ZrTiPt2Si2 in R3m, (11-20) surface, 6.3 Å film by GGA-PBEsol => work function 4.08 eV
BaCaZnIn in F-43m, Hf substituting for Ca, 1 in 8 by GGA-PBEsol (remark: doubtful) => electronic density of states near the Fermi level (within about 0.4 eV) 0.707 states/eV per atom
6R-TaS2 in R3m by r2SCAN+D3(BJ) => electronic density of states near the Fermi level (within about 0.4 eV) 0.510 states/eV per atom
triclinic MoTi5(110) in P-1, triclinic, 7.9 Å film by GGA-PBEsol => electronic density of states near the Fermi level (within about 0.2 eV) 1.625 states/eV per atom